Relaxed structures from a DFT study of interstitial H near the interface of amorphous HfO2 on amorphous SiO2

They can include metastable forms and reference structures, such as a clean host or a free molecule. Learned potentials proposed many of the starting structures, and made any amorphous part.

A periodic cell (HHf40O150Si35, charge +1), relaxed in r2SCAN:
226
Lattice="11 0 0 0 11 0 0 0 24.3671" pbc="T T T"
O 7.022 3.705 0.048
Hf 8.036 7.373 0.143
Si 7.981 2.39 0.168
Hf 3.303 10.785 0.219
O 0.786 8.73 0.547
O 1.189 3.279 0.558
O 7.018 1.278 0.922
Hf 4.327 7.624 0.897
O 9.3 2.822 1.056
Hf 10.597 4.638 1.147
O 6.244 8.034 1.211
O 1.616 0.283 1.265
Hf 10.807 10.385 1.348
O 9.041 8.727 1.406
O 8.714 5.841 1.467
Hf 7.268 10.113 1.485
O 3.972 0.916 1.861
O 3.434 9.301 1.869
O 9.022 0.167 1.974
Hf 2.215 2.123 2.067
O 0.647 5.899 2.287
O 4.169 3.401 2.504
O 3.443 6.73 2.472
Hf 5.652 1.978 2.679
O 0.179 1.471 2.925
O 5.831 10.82 2.918
O 7.377 3.034 2.958
O 0.205 9.15 2.995
Hf 9.247 1.911 3.093
O 9.819 4.148 3.219
Hf 7.899 4.988 3.182
Hf 1.634 7.653 3.22
O 7.549 9.169 3.308
O 1.552 3.512 3.407
Hf 9.34 8.303 3.423
Hf 3.72 10.482 3.493
O 5.977 5.522 3.606
Hf 4.003 5.1 3.655
O 2.55 1.038 3.92
Hf 0.39 5.014 4.332
O 8.339 6.68 4.311
O 8.19 0.621 4.359
O 10.92 7.124 4.422
O 2.753 8.787 4.467
O 5.377 1.718 4.622
O 2.197 6.01 4.595
Hf 6.673 10.143 4.843
Hf 1.126 2.013 4.986
O 10.001 2.359 5.174
O 4.684 10.21 5.212
O 3.893 3.911 5.314
O 9.29 9.104 5.326
O 7.635 4.437 5.427
O 6.16 8.21 5.434
O 4.496 6.317 5.563
O 0.296 0.192 5.665
Hf 6.56 6.257 5.654
O 1.284 3.902 5.824
O 10.181 5.315 6.036
Hf 9.215 0.366 6.071
Hf 4.138 8.395 6.114
Hf 9.849 7.322 6.243
Hf 4.472 2.23 6.325
O 2.446 1.665 6.61
Hf 9.069 3.647 6.558
Hf 2.776 5.183 6.574
O 7.314 10.672 6.694
O 8.048 6.797 7.052
O 0.497 8.068 7.128
O 8.399 1.852 7.161
Hf 0.854 10.111 7.202
O 2.799 9.733 7.326
O 4.902 0.589 7.516
O 3.207 7.037 7.474
O 5.939 2.914 7.591
O 9.836 10.337 7.757
O 3.443 3.721 7.94
O 5.103 8.783 7.879
O 0.04 3.055 8.033
O 1.277 5.534 8.01
O 5.835 5.784 8.095
Hf 6.784 1.002 8.212
Hf 1.864 2.268 8.49
O 8.819 4.259 8.493
O 0.941 0.466 8.687
Hf 1.698 7.435 8.782
Hf 7.804 6.052 8.949
Hf 4.029 10.37 8.919
Hf 5.135 4.034 9.231
Hf 10.853 4.652 9.219
O 9.823 6.539 9.182
Hf 4.912 7.396 9.303
O 3.367 1.311 9.501
O 8.451 1.119 9.649
O 0.448 8.958 9.601
O 6.099 10.482 9.571
O 3.202 8.526 9.66
Hf 10.136 10.823 9.721
O 6.944 7.633 9.78
O 3.8 5.825 9.947
O 5.989 2.227 10.053
O 6.897 4.644 10.195
O 1.423 3.578 10.301
O 1.083 6.276 10.47
Hf 8.017 2.93 10.551
O 9.093 9.298 10.656
Hf 10.414 7.675 10.843
O 9.871 3.736 10.9
Hf 7.08 9.387 10.931
O 4.02 3.676 11.029
O 10.862 0.942 11.135
O 5.143 8.363 11.288
O 3.912 10.623 11.271
Hf 4.251 1.7 11.371
Hf 2.614 5.098 11.435
O 8.931 6.61 11.774
Hf 0.301 2.651 11.895
Si 4.194 9.333 12.183
O 7.288 10.863 12.199
O 2.405 1.895 12.325
O 7.899 2.417 12.413
O 0.368 7.762 12.552
O 5.453 1.607 12.927
O 7.269 8.202 12.907
Si 7.014 1.205 13.046
O 1.03 4.365 13.046
O 3.482 5.956 13.045
O 2.883 8.724 12.951
Si 8.356 6.99 13.206
O 5.156 9.726 13.469
Si 1.903 1.482 13.83
O 0.361 1.889 13.78
O 7.665 5.779 14.021
Si 0.021 7.553 14.095
Si 6.222 8.692 14.093
O 2.155 10.922 14.127
O 9.416 7.683 14.228
Si 2.201 9.364 14.261
O 9.68 4.215 14.415
Si 4.379 6.08 14.36
O 5.434 7.321 14.404
Si 0.287 4.585 14.512
O 7.476 0.951 14.58
O 5.024 4.633 14.661
O 0.493 6.175 14.773
O 0.849 8.741 14.835
O 2.837 2.271 14.87
Si 8.37 4.844 15.153
O 7.112 9.391 15.241
O 3.254 9.025 15.595
H 3.365 7.979 15.718
Si 7.713 10.856 15.717
O 7.223 3.857 15.773
O 3.594 6.512 15.802
O 0.767 3.884 15.897
Si 5.613 3.892 15.984
O 5.014 2.409 16.247
O 9.259 10.873 16.221
Si 3.461 1.981 16.322
O 8.913 5.739 16.388
O 3.21 0.422 16.677
O 0.373 1.373 16.832
O 6.872 0.244 17.038
Si 0.964 2.876 17.149
Si 3.394 9.909 17.063
O 4.984 4.744 17.239
Si 4.334 6.221 17.276
Si 10.063 0.604 17.434
O 2.57 2.793 17.398
O 5.596 7.2 17.466
O 4.856 9.69 17.592
Si 9.004 5.749 17.995
O 2.387 9.161 18.05
O 9.203 1.745 18.22
Si 6.218 10.318 18.159
O 3.233 6.622 18.38
O 0.261 3.353 18.53
O 10.357 6.483 18.473
O 8.823 4.264 18.57
O 7.096 9.023 18.558
O 10.422 10.521 18.585
O 7.82 6.552 18.674
Si 6.572 7.503 18.73
Si 9.743 3.045 19.038
Si 2.638 7.952 19.133
O 5.938 0.203 19.459
O 1.256 7.598 19.791
Si 10.711 7.198 19.881
O 5.86 7.184 20.137
Si 9.893 10.17 20.087
O 9.881 8.558 20.192
O 3.648 8.484 20.284
O 8.406 10.738 20.369
Si 7 0.479 20.644
O 7.185 2.067 20.749
O 9.64 2.875 20.653
O 10.486 6.149 21.096
Si 4.694 7.601 21.172
O 10.88 10.879 21.163
Si 8.317 2.848 21.601
O 3.879 6.316 21.71
O 7.761 4.318 21.956
O 6.321 10.943 21.994
O 5.398 8.489 22.338
Si 0.404 0.339 22.62
O 0.961 1.88 22.58
O 5.173 4.258 22.647
O 1.018 7.527 22.607
Si 10.652 6.592 22.655
O 2.564 4.131 22.769
Si 3.843 5.162 22.875
O 1.712 10.3 22.94
O 8.51 2.053 23.018
Si 6.138 9.754 23.039
Si 6.669 4.646 23.123
O 9.404 7.464 23.124
Si 1.945 2.813 23.497
O 6.779 6.176 23.542
Si 1.581 8.697 23.535
O 10.771 5.353 23.698
O 10.42 0.036 23.835
O 3.177 8.64 23.842
O 7.517 9.378 23.798
O 3.081 1.807 24.076
O 3.912 5.939 24.282
O 5.267 10.309 24.301

A periodic cell (HHf40O150Si35, net moment 1 μB), relaxed in r2SCAN:
226
Lattice="11 0 0 0 11 0 0 0 24.3671" pbc="T T T"
O 7.04 3.711 0.077
Hf 8.039 7.37 0.138
Si 7.981 2.381 0.18
Hf 3.323 10.781 0.217
O 1.205 3.283 0.568
O 0.806 8.757 0.571
O 7.009 1.271 0.919
Hf 4.326 7.616 0.899
O 9.302 2.805 1.066
Hf 10.592 4.624 1.145
O 6.241 8.024 1.198
O 1.645 0.286 1.262
O 9.037 8.725 1.387
Hf 10.822 10.425 1.396
O 8.712 5.851 1.489
Hf 7.256 10.098 1.469
O 3.991 0.905 1.863
O 3.454 9.301 1.867
O 8.995 0.151 1.977
Hf 2.237 2.119 2.064
O 0.647 5.876 2.275
O 4.149 3.389 2.511
O 3.439 6.724 2.475
Hf 5.646 1.966 2.697
O 0.147 1.392 2.893
O 5.838 10.803 2.924
O 7.367 3.023 2.97
O 0.19 9.137 3.002
Hf 9.224 1.888 3.1
O 9.807 4.13 3.216
Hf 7.893 4.981 3.208
Hf 1.624 7.638 3.223
O 7.522 9.113 3.278
O 1.503 3.466 3.398
Hf 9.324 8.271 3.391
Hf 3.727 10.468 3.498
O 5.968 5.504 3.635
Hf 3.996 5.096 3.671
O 2.536 1.016 3.909
Hf 0.375 4.989 4.329
O 8.342 6.659 4.333
O 8.164 0.592 4.353
O 10.905 7.101 4.397
O 2.744 8.771 4.464
O 5.327 1.7 4.62
O 2.179 5.987 4.584
Hf 6.68 10.076 4.835
Hf 1.107 1.977 4.977
O 9.981 2.328 5.158
O 4.694 10.166 5.208
O 3.864 3.889 5.31
O 9.244 9.087 5.288
O 7.636 4.412 5.441
O 6.152 8.159 5.47
O 0.266 0.157 5.632
O 4.462 6.293 5.57
Hf 6.525 6.204 5.712
O 1.262 3.874 5.811
O 10.166 5.293 6.029
Hf 9.187 0.334 6.072
Hf 4.122 8.373 6.143
Hf 9.813 7.302 6.204
Hf 4.429 2.202 6.337
O 2.4 1.63 6.6
Hf 9.079 3.604 6.569
Hf 2.746 5.152 6.585
O 7.283 10.645 6.683
O 8.049 6.771 7.057
O 0.461 8.025 7.103
O 8.383 1.819 7.166
Hf 0.832 10.071 7.165
O 2.778 9.7 7.305
O 4.848 0.557 7.515
O 3.162 7.013 7.474
O 5.908 2.885 7.572
O 9.821 10.274 7.718
O 3.405 3.674 7.926
O 5.076 8.77 7.92
O 10.986 3.034 7.99
O 1.236 5.497 8.002
O 5.821 5.78 8.048
Hf 6.737 0.96 8.207
Hf 1.792 2.208 8.493
O 8.769 4.208 8.505
O 0.908 0.402 8.656
Hf 1.633 7.394 8.787
Hf 7.783 6.024 8.94
Hf 3.961 10.341 8.948
Hf 5.093 4.01 9.226
Hf 10.82 4.618 9.23
O 9.771 6.475 9.266
Hf 4.859 7.37 9.34
O 3.313 1.268 9.51
O 0.372 8.88 9.588
O 5.969 10.593 9.643
O 8.375 1.085 9.665
O 6.967 7.644 9.75
O 3.139 8.484 9.653
Hf 10.058 10.679 9.717
O 3.786 5.772 9.937
O 5.963 2.241 10.037
O 6.85 4.654 10.183
O 1.371 3.495 10.259
Hf 8.001 2.933 10.469
O 1.054 6.212 10.465
Hf 7.166 9.398 10.705
O 9.849 3.702 10.878
O 10.799 0.904 11.048
O 3.974 3.606 10.974
Hf 10.4 7.613 10.954
O 9.208 9.3 10.984
O 5.153 8.356 11.218
O 3.866 10.574 11.311
Hf 4.216 1.641 11.362
Hf 2.543 4.995 11.418
Hf 0.252 2.566 11.887
O 8.956 6.561 11.925
Si 4.238 9.272 12.205
O 2.389 1.897 12.33
O 7.976 2.368 12.339
O 0.437 7.737 12.587
O 7.363 10.762 12.609
O 5.5 1.602 12.883
O 7.332 8.248 12.907
O 0.946 4.317 12.967
O 2.966 8.64 12.984
Si 7.055 1.345 13.143
O 3.339 5.699 13.058
Si 8.369 7.043 13.335
O 5.208 9.721 13.469
Si 6.79 9.575 13.643
Si 1.884 1.415 13.831
O 0.341 1.849 13.772
O 2.047 10.841 13.971
Si 0.073 7.558 14.135
O 7.686 5.866 14.199
O 9.627 4.137 14.32
O 5.21 7.131 14.314
O 9.47 7.777 14.288
Si 2.315 9.314 14.319
Si 0.229 4.542 14.444
Si 4.201 5.857 14.4
O 5.008 4.465 14.645
O 7.487 1.294 14.704
O 0.431 6.115 14.725
H 4.839 7.881 14.799
O 2.837 2.153 14.894
O 0.966 8.656 14.902
O 7.383 9.764 15.117
Si 8.405 4.792 15.185
O 3.403 9.223 15.511
Si 7.89 0.17 15.793
O 0.736 3.861 15.826
O 7.232 3.858 15.831
O 3.392 6.156 15.806
Si 5.615 3.87 16.028
O 9.452 0.189 16.179
O 5.013 2.383 16.326
Si 3.441 1.984 16.384
O 9.177 5.49 16.419
O 3.101 0.496 16.888
O 0.516 1.49 17.015
Si 3.478 9.939 16.955
O 7.154 0.345 17.204
Si 1.014 3.037 17.179
Si 4.153 6.142 17.246
O 5.074 4.794 17.267
O 2.625 2.994 17.366
O 5.006 9.947 17.356
Si 10.168 0.762 17.52
O 5.218 7.351 17.495
Si 8.947 5.784 17.979
O 2.573 9.094 17.98
O 7.557 6.518 18.142
Si 6.286 10.39 18.156
O 9.303 1.911 18.29
O 3.054 6.436 18.406
O 0.284 3.597 18.529
O 10.165 6.688 18.509
Si 6.409 7.5 18.59
O 7.014 9.003 18.561
O 10.393 10.588 18.614
O 8.809 4.423 18.826
Si 9.809 3.209 19.123
Si 2.646 7.886 19.058
O 5.939 0.23 19.479
O 1.217 7.727 19.728
Si 10.689 7.302 19.899
O 5.929 7.087 20.086
Si 9.884 10.242 20.123
O 3.693 8.374 20.207
O 9.869 8.642 20.298
O 8.392 10.787 20.384
Si 6.991 0.53 20.66
O 9.716 2.927 20.729
O 7.221 2.114 20.758
O 10.523 6.195 21.08
Si 4.756 7.545 21.108
O 10.87 10.957 21.191
Si 8.357 2.873 21.624
O 3.945 6.284 21.711
O 7.794 4.338 21.997
O 6.324 10.993 22.019
O 5.433 8.499 22.248
O 0.983 1.895 22.603
O 1.032 7.526 22.635
Si 0.413 0.361 22.651
O 5.193 4.223 22.679
Si 10.67 6.586 22.653
O 2.583 4.133 22.772
Si 3.873 5.148 22.881
O 1.716 10.306 22.947
O 8.517 2.054 23.033
Si 6.146 9.748 23.003
Si 6.682 4.641 23.148
O 9.412 7.442 23.128
Si 1.969 2.823 23.512
O 6.764 6.176 23.553
Si 1.587 8.706 23.553
O 10.774 5.336 23.688
O 3.189 8.64 23.84
O 7.519 9.363 23.773
O 10.438 0.06 23.873
O 3.106 1.818 24.091
O 3.92 5.929 24.287
O 5.276 10.28 24.283

A periodic cell (HHf40O150Si35, charge +1), relaxed in r2SCAN:
226
Lattice="11 0 0 0 11 0 0 0 24.3671" pbc="T T T"
O 7.049 3.695 0.104
Hf 8.039 7.368 0.118
Si 8 2.37 0.182
Hf 3.303 10.761 0.228
O 0.786 8.702 0.506
O 1.199 3.283 0.575
O 7.036 1.249 0.927
Hf 4.333 7.605 0.903
O 9.322 2.799 1.067
Hf 10.606 4.64 1.127
O 6.248 8.03 1.218
O 1.608 0.257 1.281
Hf 10.81 10.332 1.312
O 8.726 5.83 1.45
O 9.047 8.708 1.389
Hf 7.273 10.087 1.476
O 3.978 0.879 1.871
O 3.417 9.27 1.883
O 9.049 0.138 1.977
Hf 2.228 2.107 2.065
O 0.649 5.889 2.286
O 4.184 3.363 2.498
O 3.449 6.706 2.486
Hf 5.664 1.944 2.681
O 5.835 10.783 2.917
O 0.207 1.508 2.952
O 7.389 2.998 2.964
O 0.213 9.108 2.977
Hf 9.261 1.885 3.085
Hf 7.896 4.959 3.147
O 9.822 4.138 3.215
Hf 1.651 7.63 3.231
O 7.559 9.138 3.297
O 1.611 3.526 3.411
Hf 9.346 8.267 3.403
Hf 3.721 10.458 3.501
O 5.963 5.477 3.597
Hf 3.977 5.052 3.652
O 2.563 1.021 3.929
Hf 0.389 4.995 4.327
O 8.327 6.645 4.284
O 8.188 0.588 4.352
O 10.914 7.097 4.427
O 2.743 8.771 4.496
O 5.373 1.681 4.621
O 2.192 5.992 4.609
Hf 6.679 10.104 4.832
Hf 1.123 1.996 4.973
O 9.99 2.331 5.17
O 4.689 10.179 5.22
O 3.892 3.881 5.329
O 9.283 9.068 5.311
O 7.626 4.402 5.411
O 6.157 8.179 5.439
O 0.283 0.166 5.629
Hf 6.542 6.218 5.609
O 4.483 6.295 5.567
O 1.274 3.879 5.825
O 10.17 5.285 6.037
Hf 9.207 0.338 6.063
Hf 4.139 8.369 6.134
Hf 9.834 7.293 6.231
Hf 4.448 2.178 6.317
Hf 9.057 3.611 6.528
O 2.426 1.619 6.606
Hf 2.766 5.152 6.586
O 7.309 10.631 6.691
O 8.028 6.739 7.028
O 8.378 1.821 7.148
O 0.481 8.028 7.133
Hf 0.855 10.071 7.148
O 2.797 9.7 7.336
O 4.882 0.543 7.544
O 3.197 7.006 7.502
O 5.916 2.869 7.57
O 9.845 10.287 7.729
O 3.412 3.664 7.94
O 5.09 8.752 7.917
O 0.015 3.01 8.013
O 1.256 5.501 8.021
O 5.785 5.741 8.102
Hf 6.77 0.968 8.197
Hf 1.832 2.219 8.492
O 8.774 4.183 8.487
O 0.94 0.399 8.656
Hf 1.656 7.393 8.808
Hf 7.768 5.973 8.904
Hf 4.002 10.322 8.946
Hf 5.101 3.975 9.225
Hf 10.825 4.605 9.215
O 9.75 6.465 9.225
Hf 4.838 7.327 9.308
O 3.331 1.249 9.529
O 8.441 1.049 9.626
O 0.392 8.894 9.622
O 6.124 10.457 9.617
O 6.932 7.599 9.741
O 3.162 8.487 9.675
Hf 10.155 10.748 9.701
O 3.732 5.776 9.944
O 5.989 2.179 10.024
O 6.869 4.605 10.185
O 1.375 3.5 10.276
Hf 8.018 2.893 10.454
O 1.014 6.23 10.49
O 9.05 9.281 10.676
Hf 7.061 9.242 10.829
O 9.846 3.697 10.872
Hf 10.371 7.613 10.9
O 3.995 3.606 10.979
O 10.867 0.881 11.1
O 5.149 8.313 11.289
O 3.949 10.559 11.303
Hf 4.193 1.648 11.391
Hf 2.537 4.991 11.428
Hf 0.246 2.589 11.91
O 8.893 6.635 11.906
Si 4.21 9.26 12.243
O 8.01 2.303 12.317
O 2.386 1.91 12.353
O 0.312 7.886 12.568
O 7.311 10.723 12.633
O 5.505 1.619 12.883
O 7.277 8.274 12.936
O 0.945 4.33 12.964
O 2.915 8.658 12.994
Si 7.052 1.33 13.141
O 3.334 5.704 13.062
Si 8.329 7.054 13.345
O 5.165 9.723 13.517
Si 6.741 9.587 13.729
O 0.333 1.88 13.792
Si 1.874 1.438 13.86
O 2.037 10.864 13.98
Si 0.012 7.621 14.122
O 7.66 5.858 14.183
O 9.62 4.155 14.303
O 5.18 7.148 14.329
O 9.406 7.8 14.308
Si 2.276 9.336 14.342
Si 0.217 4.579 14.437
Si 4.184 5.858 14.415
O 0.403 6.164 14.648
O 7.475 1.284 14.701
O 4.998 4.471 14.653
O 2.832 2.174 14.913
H 4.805 7.872 14.851
O 0.914 8.695 14.908
Si 8.392 4.793 15.179
O 7.366 9.769 15.178
O 3.36 9.231 15.531
Si 7.892 0.194 15.821
O 0.738 3.929 15.825
O 7.224 3.856 15.824
O 3.372 6.155 15.817
Si 5.607 3.879 16.039
O 9.458 0.222 16.168
O 5.004 2.395 16.346
Si 3.429 2.004 16.409
O 9.168 5.498 16.403
O 3.079 0.515 16.908
O 0.507 1.542 16.995
Si 3.476 9.961 16.969
O 7.174 0.38 17.236
Si 1.005 3.088 17.177
O 5.076 4.815 17.272
Si 4.138 6.152 17.256
O 5.023 9.996 17.302
O 2.615 3.031 17.372
Si 10.172 0.798 17.512
O 5.19 7.379 17.493
Si 8.928 5.803 17.963
O 2.604 9.115 18.016
O 7.537 6.542 18.098
Si 6.279 10.415 18.158
O 9.303 1.939 18.285
O 3.044 6.442 18.42
O 0.268 3.643 18.524
O 10.145 6.711 18.485
Si 6.393 7.516 18.579
O 6.993 9.02 18.56
O 10.393 10.611 18.592
O 8.787 4.449 18.82
Si 9.796 3.242 19.12
Si 2.643 7.892 19.078
O 5.921 0.238 19.488
O 1.198 7.745 19.711
Si 10.67 7.317 19.878
O 5.926 7.09 20.075
Si 9.882 10.258 20.098
O 3.678 8.36 20.245
O 9.852 8.658 20.277
O 8.394 10.812 20.369
Si 6.985 0.537 20.662
O 9.704 2.95 20.724
O 7.209 2.122 20.771
O 10.499 6.202 21.052
Si 4.763 7.531 21.117
O 10.888 10.963 21.155
Si 8.353 2.879 21.627
O 3.971 6.26 21.723
O 7.791 4.339 22.021
O 6.331 10.985 22.022
O 5.447 8.482 22.259
Si 0.421 0.351 22.619
O 0.984 1.887 22.604
Si 10.676 6.582 22.625
O 1.048 7.511 22.577
O 5.192 4.194 22.717
O 2.586 4.119 22.783
Si 3.878 5.132 22.896
O 1.725 10.296 22.932
O 8.526 2.053 23.033
Si 6.141 9.744 23.007
O 9.423 7.437 23.123
Si 6.679 4.625 23.174
Si 1.962 2.815 23.519
Si 1.602 8.682 23.504
O 6.75 6.162 23.583
O 10.797 5.34 23.67
O 10.429 0.029 23.824
O 3.192 8.626 23.84
O 7.515 9.363 23.786
O 3.081 1.803 24.127
O 3.915 5.92 24.301
O 5.259 10.272 24.283

A periodic cell (HHf40O150Si35, charge +1), relaxed in r2SCAN:
226
Lattice="11 0 0 0 11 0 0 0 24.3671" pbc="T T T"
O 7.03 3.695 0.054
Hf 8.029 7.361 0.119
Si 7.976 2.369 0.164
Hf 3.29 10.769 0.226
O 0.755 8.715 0.505
O 1.179 3.269 0.574
O 7.008 1.259 0.92
Hf 4.315 7.611 0.901
O 9.297 2.803 1.05
Hf 10.59 4.64 1.137
O 6.233 8.018 1.207
O 1.595 0.264 1.267
Hf 10.791 10.355 1.322
O 9.025 8.72 1.387
O 8.711 5.833 1.462
Hf 7.256 10.094 1.469
O 3.963 0.894 1.869
O 3.41 9.281 1.883
O 9.018 0.151 1.972
Hf 2.202 2.102 2.076
O 0.648 5.885 2.287
O 4.175 3.385 2.515
O 3.445 6.713 2.484
Hf 5.651 1.962 2.686
O 0.186 1.482 2.939
O 5.827 10.802 2.919
O 7.376 3.02 2.962
O 0.204 9.125 2.972
Hf 9.251 1.897 3.087
O 9.82 4.139 3.216
Hf 7.897 4.977 3.181
Hf 1.645 7.645 3.232
O 7.547 9.157 3.297
O 1.574 3.504 3.426
Hf 9.336 8.29 3.408
Hf 3.718 10.466 3.506
O 5.976 5.509 3.621
Hf 4.002 5.081 3.667
O 2.546 1.019 3.932
Hf 0.394 5.004 4.33
O 8.342 6.67 4.307
O 8.193 0.61 4.362
O 10.926 7.119 4.419
O 2.749 8.78 4.489
O 5.374 1.703 4.631
O 2.2 6 4.607
Hf 6.679 10.128 4.84
Hf 1.129 2.007 4.999
O 10.005 2.346 5.178
O 4.689 10.196 5.224
O 3.898 3.904 5.337
O 9.287 9.099 5.311
O 7.64 4.43 5.431
O 6.167 8.198 5.44
O 4.499 6.309 5.583
O 0.297 0.182 5.674
Hf 6.564 6.245 5.666
O 1.285 3.9 5.84
O 10.187 5.312 6.032
Hf 9.216 0.359 6.077
Hf 4.147 8.382 6.134
Hf 9.855 7.324 6.23
Hf 4.476 2.218 6.339
O 2.45 1.653 6.623
Hf 9.079 3.637 6.552
Hf 2.773 5.176 6.593
O 7.311 10.667 6.697
O 8.064 6.8 7.06
O 8.405 1.844 7.176
O 0.483 8.065 7.152
Hf 0.853 10.107 7.216
O 2.796 9.714 7.374
O 4.899 0.577 7.545
O 3.195 7.035 7.482
O 5.94 2.896 7.61
O 9.833 10.326 7.77
O 5.112 8.756 7.896
O 0.043 3.053 8.033
O 3.442 3.705 7.957
O 1.273 5.546 8.05
O 5.845 5.779 8.102
Hf 6.792 0.985 8.224
Hf 1.863 2.261 8.505
O 8.836 4.275 8.466
O 0.923 0.469 8.694
Hf 1.708 7.45 8.807
Hf 7.82 6.035 8.947
Hf 4.044 10.357 8.948
Hf 10.843 4.65 9.222
Hf 5.136 4.024 9.253
O 9.811 6.526 9.287
Hf 4.934 7.379 9.333
O 3.339 1.269 9.55
O 0.46 8.965 9.631
O 6.12 10.445 9.583
O 8.442 1.095 9.674
O 3.235 8.514 9.706
Hf 10.145 10.81 9.739
O 6.955 7.594 9.833
O 3.832 5.803 9.945
O 5.975 2.204 10.081
O 6.913 4.618 10.196
O 1.417 3.579 10.284
O 1.119 6.331 10.537
Hf 7.985 2.887 10.598
O 9.107 9.289 10.693
O 9.841 3.72 10.89
Hf 10.462 7.69 10.93
O 4.011 3.661 11.045
Hf 7.096 9.361 10.952
O 10.862 0.934 11.157
Hf 4.22 1.694 11.421
O 5.183 8.349 11.373
O 3.972 10.61 11.35
Hf 2.629 5.104 11.468
Hf 0.291 2.672 11.859
O 9.046 6.611 11.923
Si 4.217 9.307 12.244
O 7.207 10.805 12.262
O 2.386 1.872 12.379
O 7.864 2.357 12.448
O 0.347 7.983 12.675
O 5.416 1.583 12.985
O 1.083 4.386 12.953
O 3.542 5.964 13.02
O 7.28 8.155 12.981
O 2.894 8.73 12.986
Si 6.97 1.162 13.101
Si 8.409 6.99 13.327
O 5.133 9.66 13.636
Si 1.773 1.406 13.832
O 0.319 2.072 13.799
O 1.574 10.813 13.85
O 7.703 5.782 14.127
Si 0.024 7.553 14.194
Si 6.267 8.607 14.196
Si 2.062 9.365 14.216
O 9.665 4.123 14.251
Si 0.268 4.505 14.408
Si 4.357 6.027 14.403
O 9.425 7.724 14.372
O 5.433 7.275 14.537
O 7.444 0.903 14.629
O 5.05 4.568 14.61
O 0.431 6.093 14.664
H 4.175 9.72 14.812
O 2.805 1.854 14.967
Si 8.414 4.708 15.125
O 0.977 8.558 15.057
O 7.178 9.355 15.301
O 3.32 9.589 15.377
O 7.229 3.758 15.733
Si 7.818 10.821 15.744
O 0.752 3.874 15.815
O 3.476 6.282 15.763
Si 5.615 3.853 15.96
O 9.396 10.913 16.135
O 4.968 2.387 16.266
O 9.135 5.417 16.384
Si 3.421 1.951 16.454
O 0.422 1.431 16.871
Si 3.455 9.978 17.042
Si 0.944 2.969 17.131
O 7.143 0.191 17.159
O 3.139 0.526 17.179
O 5.071 4.762 17.211
Si 4.156 6.11 17.235
O 5.007 9.836 17.247
Si 10.095 0.654 17.416
O 2.556 2.977 17.351
O 5.196 7.299 17.591
O 2.558 8.954 17.852
Si 8.919 5.699 17.952
O 7.548 6.467 18.142
Si 6.259 10.294 18.139
O 9.218 1.815 18.162
O 3 6.331 18.355
O 0.201 3.479 18.484
O 10.145 6.589 18.489
O 6.958 8.931 18.634
O 10.399 10.561 18.577
Si 6.402 7.413 18.663
O 8.74 4.324 18.763
Si 9.716 3.087 19.049
Si 2.622 7.784 19.008
O 5.883 0.181 19.421
O 1.186 7.692 19.664
Si 10.656 7.257 19.862
O 3.696 8.294 20.12
Si 9.861 10.214 20.077
O 5.933 6.987 20.154
O 9.839 8.608 20.231
O 8.363 10.769 20.314
Si 6.943 0.477 20.611
O 7.139 2.063 20.742
O 9.632 2.807 20.653
O 10.496 6.177 21.065
Si 4.721 7.494 21.109
O 10.846 10.92 21.155
Si 8.298 2.812 21.59
O 3.871 6.265 21.714
O 7.765 4.29 21.957
O 6.29 10.922 21.966
O 5.371 8.468 22.246
Si 0.39 0.342 22.612
O 0.953 1.88 22.59
Si 10.666 6.586 22.633
O 1.032 7.522 22.57
O 5.174 4.224 22.666
O 2.561 4.113 22.789
Si 3.846 5.131 22.89
O 1.7 10.297 22.921
O 8.482 2.018 23.011
Si 6.106 9.714 22.992
Si 6.673 4.623 23.121
O 9.415 7.447 23.12
Si 1.936 2.801 23.515
O 6.778 6.159 23.522
Si 1.575 8.692 23.509
O 10.787 5.348 23.681
O 10.405 0.033 23.824
O 3.164 8.632 23.846
O 7.484 9.341 23.764
O 3.068 1.793 24.097
O 3.919 5.923 24.29
O 5.242 10.268 24.267
